Computed values

formula  symmetry  theory  direct optical absorption onset E_onset at 1 μm⁻¹ [eV]  calculated energy difference ΔE (absorption onset minus band gap) [eV]  direct optical absorption onset E_onset at 10 μm⁻¹ [eV]  589 nm absorption coefficient due to k-conserving transitions [per μm]  maximum theoretical PV efficiency for a 0.5-micrometer-thick absorber (direct absorption only) [%]
PbSnF6  R-3  r2SCAN shifted to the HSE06 gap  6.22  0.26  6.45  0.00  0.0
KBa2Br5  Immm  r2SCAN+rVV10 shifted to the HSE06 gap  5.00  0.32  6.04  0.00  0.0
Cs3H2Br  P-3m1  r2SCAN+rVV10 shifted to the HSE06 gap  3.81  0.11  4.23  0.00  0.3
Y3Mg2Sb3O14  R-3m  r2SCAN shifted to the HSE06 gap  5.11  0.23  5.86  0.00  0.0
NaYZnSe3  P2_1/m  r2SCAN+rVV10 shifted to the HSE06 gap  3.32  0.50  3.66  0.00  2.1
Cs2KSn2F7  C2/m  r2SCAN shifted to the HSE06 gap  4.52  0.25  4.86  0.00  0.0
Ag2CuAlF6  C2/m  r2SCAN shifted to the HSE06 gap  3.19  0.16  3.54  0.00  2.8
CsIn3Br8  P-3m1  r2SCAN+rVV10 shifted to the HSE06 gap  3.03  0.34  3.55  0.00  3.7